Computed values

SiH4 on NH2-functionalized α-cristobalite SiO2(101) (4.9 NH2 per nm²), 0.61 intact molecules per nm² / HSE06-D3//r2SCAN+rVV10 (remark: not checked against measurements; the surface is metastable, as it has a lower form) / adsorption energy E_ads (negative = exothermic) -0.29 eV
MeSO3H adsorbed on β-Si3N4(0001) with 6.0 F and 6.0 NH per nm², coverage 0.67 per nm², intact / HSE06-D3//r2SCAN+rVV10 (remark: not checked against measurements) / adsorption energy E_ads (negative = exothermic) -0.76 eV
NF3 adsorbed on TiN(111), with a full layer of O in the places of the next N, and H on one O in three, coverage 1.08 per nm², intact / rev-vdW-DF2 (remark: not checked against measurements; an idealized termination; at best metastable, as a reacted form is lower in r2SCAN+rVV10) / adsorption energy E_ads (negative = exothermic) -0.20 eV
Ir(EtCp)(chd) adsorbed on Ir(111) precovered with 5.6 NH per nm², 1.61 nm² cell, chd: 1,3-cyclohexadiene / optB88-vdW//rev-vdW-DF2 (remark: the same calculation in rev-vdW-DF2 missed its lab check on clean surfaces; the layer has a lower arrangement that the search missed; the search may have missed a lower arrangement of the layer) / E_ads (negative if bound) -1.27 eV
SiMe3Cl adsorbed on Si0.5Ge0.5(100), with OH on each dimer's Si and H on its Ge, on alternate sides of the row, 0.82 intact molecules per nm² / RPBE-D3//r2SCAN+rVV10 (remark: not checked against measurements; one random arrangement of the alloy) / adsorption energy E_ads (negative = exothermic) -0.50 eV
CO adsorbed at the hydroxylated (001) surface of anatase TiO2, with a terminal OH density of 4.7 nm⁻², 0.78 intact molecules per nm² / HSE06-D3//r2SCAN+rVV10 (remark: not checked against measurements; the real surface's reconstruction is left out) / adsorption energy E_ads (negative = exothermic) -0.29 eV
NiCp2 adsorbed on bare Ge(100), with buckled dimers (p(2×2)), 0.78 intact molecules per nm² / RPBE-D3//r2SCAN+rVV10 (remark: the same calculation in r2SCAN+rVV10 missed its lab check; partly dissociated, with a bond stretched by over 18%) / adsorption energy E_ads (negative = exothermic) -1.84 eV
Co(0001) with adsorbed CH2CCH2 / RPBE//rev-vdW-DF2 (remark: the same calculation in rev-vdW-DF2 missed its lab check; the program warned about an electronic state) / E_ads (negative if bound) -0.64 eV / formation energy relative to CH4(g) and H2(g) 4.21 eV
Cl* on clean Pd(111), coverage of 0.95 × 10¹⁴ cm⁻² / rev-vdW-DF2 (remark: the same calculation in r2SCAN+rVV10 missed its lab check) / adsorption energy E_ads (negative = exothermic) -3.26 eV / ΔE_ads relative to ½ Cl2(g) -1.84 eV
atomic F adsorbed on fluorinated MgO(111), with 13.1 bridging F per nm², coverage of 1.09 × 10¹⁴ cm⁻² / rev-vdW-DF2//r2SCAN+rVV10 (remark: not checked against measurements; the gap nearly closes, so it's sensitive to the cell and method; a bond of the surface opens) / adsorption energy E_ads (negative = exothermic) -1.38 eV / ΔE_ads relative to ½ F2(g) -0.20 eV
phenylamine adsorbed on an unpassivated ruthenium (0001) surface, 0.99 intact molecules per nm² / vdW-DF2 (remark: the same calculation in r2SCAN+rVV10 missed its lab check) / adsorption energy E_ads (negative = exothermic) -1.22 eV
Al[CH3CH(CH2)CH3]2I adsorbate on the Al-terminated Al3Ta(110) slab / rev-vdW-DF2 (remark: this method missed its lab check; some starts fell apart, so it may be short-lived) / E_ads (negative if bound) -1.70 eV / formation energy ΔEf with respect to solid aluminum and gaseous CH4, HI and H2 2.40 eV
Al(NMe2)3 adsorbed on bare NiAl(110), 1.08 intact molecules per nm² / r2SCAN+rVV10 (remark: this method missed its lab check; counts from the monomer, though the vapour can be largely dimers) / adsorption energy E_ads (negative = exothermic) -2.78 eV
HCHO on Hf/N-terminated HfN(100) / optB88-vdW//rev-vdW-DF2 (remark: the same calculation in rev-vdW-DF2 missed its lab check; the program warned about an electronic state) / E_ads (negative if bound) -2.55 eV / reaction energy to form it from the gases CH4, H2O and H2 -0.28 eV
Cl* on Si/Ti-terminated Ti5Si3(0001) / RPBE//rev-vdW-DF2 (remark: the same calculation in rev-vdW-DF2 missed its lab check; its magnetic state may differ from rev-vdW-DF2's; the program warned about an electronic state) / E_ads (negative if bound) -4.45 eV / formation energy relative to HCl(g) and H2(g) -2.25 eV
N2 on O/Mo(110) at an O precoverage of 10.7 atoms/nm², surface cell area 1.12 nm² / RPBE//rev-vdW-DF2 (remark: the same calculation in rev-vdW-DF2 missed its lab check on clean surfaces; the layer has a lower arrangement that the search missed) / E_ads (negative if bound) -0.26 eV / change in adsorption energy relative to the clean surface (positive = weaker binding) 0.52 eV
HI on oxygen-covered, Al-terminated θ-CuAl2(001) (O coverage 13.7 nm⁻²), surface cell area 1.46 nm² / rev-vdW-DF2 (remark: this method missed its lab check on clean surfaces; the surface itself rearranges; the layer rearranges into a lower form than its reference; an adsorbed state may be short-lived; the layer has a lower arrangement that the search missed; may include a further rebuilding of the surface) / E_ads (negative if bound) 0.07 eV
CH3Cl adsorbate on RuAl(100), Al-terminated / RPBE//rev-vdW-DF2 (remark: the same calculation in rev-vdW-DF2 missed its lab check) / E_ads (negative if bound) 0.04 eV / reaction energy to form it from the gases CH4, HCl and H2 0.98 eV
acetic acid adsorbed on bare Si(100), with buckled dimers (p(2×2)), 0.85 intact molecules per nm² / CCSD(T)-corrected RPA+rSE//r2SCAN+rVV10 (remark: this method missed its lab check) / adsorption energy E_ads (negative = exothermic) -1.69 eV
atomic Cl adsorbed on Ni-terminated δ-Ni2Si(100) (axes b < a < c) / rev-vdW-DF2 (remark: this method missed its lab check) / E_ads (negative if bound) -3.56 eV / formation energy relative to HCl(g) and H2(g) -1.29 eV
SiH3F adsorbed on the Si-terminated (10-11) surface of hexagonal MoSi2 / RPBE//rev-vdW-DF2 (remark: the same calculation in rev-vdW-DF2 missed its lab check) / E_ads (negative if bound) 0.10 eV / reaction energy to form it from the gases HF, SiH4 and H2 -0.87 eV
F* on clean Au(111), coverage of 0.86 × 10¹⁴ cm⁻² / rev-vdW-DF2 (remark: the same calculation in r2SCAN+rVV10 missed its lab check; the real surface's reconstruction is left out) / adsorption energy E_ads (negative = exothermic) -3.05 eV / ΔE_ads relative to ½ F2(g) -1.87 eV
CH3 adsorbed on Rh(211) / r2SCAN+rVV10//rev-vdW-DF2 (remark: the same calculation in rev-vdW-DF2 missed its lab check; the slab's lower magnetic state isn't used) / E_ads (negative if bound) -2.40 eV / formation energy relative to CH4(g) and H2(g) -0.06 eV
SiH3Br adsorbate on NbSi2(10-12), Si-terminated / r2SCAN+rVV10//rev-vdW-DF2 (remark: the same calculation in rev-vdW-DF2 missed its lab check) / E_ads (negative if bound) -1.03 eV / reaction energy to form it from the gases SiH4, HBr and H2 -1.80 eV
atomic Cl adsorbed on Al/Sc-terminated Al3Sc(111) precovered with 13.8 Al per nm², surface cell area 1.16 nm² / rev-vdW-DF2 (remark: this method missed its lab check on clean surfaces) / E_ads (negative if bound) -3.65 eV / change in adsorption energy relative to the clean surface (positive = weaker binding) 0.37 eV
WF6 adsorbed on bare monoclinic ZrO2(-111), coverage 0.75 per nm², intact / HSE06-D3//r2SCAN+rVV10 (remark: not checked against measurements; at best metastable, as a reacted form is lower in r2SCAN+rVV10) / adsorption energy E_ads (negative = exothermic) -2.67 eV
iPrOH adsorbed on bare α-MoO3(010), 0.77 intact molecules per nm² / r2SCAN+rVV10 / adsorption energy E_ads (negative = exothermic) -0.50 eV
SiCl4 adsorption on hydroxylated hexagonal La2O3(0001), OH coverage 10.0 nm⁻², 0.83 intact molecules per nm² / ωB97M-V//r2SCAN+rVV10 (remark: not checked against measurements; one of several forms of this termination; the surface is metastable, as it has a lower form; at best metastable, as a reacted form is lower in r2SCAN+rVV10; a bond of the surface opens) / adsorption energy E_ads (negative = exothermic) -2.56 eV
H2O on unpassivated, bare Ti(0001), 0.84 intact molecules per nm² / RPBE (remark: the same calculation in r2SCAN+rVV10 missed its lab check; the slab's magnetism is unchecked; at best metastable, as a reacted form is lower in r2SCAN+rVV10) / adsorption energy E_ads (negative = exothermic) -0.38 eV
SiCl4 on Co/Si-terminated CoSi2(110) / optB88-vdW//rev-vdW-DF2 (remark: the same calculation in rev-vdW-DF2 missed its lab check) / E_ads (negative if bound) -0.53 eV / reaction energy to form it from the gases HCl, SiH4 and H2 -3.79 eV
Si-terminated HfSi(210) (lattice constants b < c < a) with adsorbed HCN / RPBE//rev-vdW-DF2 (remark: the same calculation in rev-vdW-DF2 missed its lab check) / E_ads (negative if bound) -0.96 eV / reaction energy to form it from the gases CH4, NH3 and H2 2.24 eV
Si2Cl6 adsorbed on fluorinated monoclinic HfO2(001), with 7.6 bridging F per nm², coverage 0.95 per nm², intact / RPBE-D3//r2SCAN+rVV10 (remark: not checked against measurements; partly dissociated, with a bond stretched by over 18%; one of several forms of this termination; the surface is metastable, as it has a lower form) / adsorption energy E_ads (negative = exothermic) -1.31 eV